DFT results

Within r²SCAN, CdIn4Sb4Se in R3m, rhombohedral is found to have a mean atomic volume of 34 Å3/atom.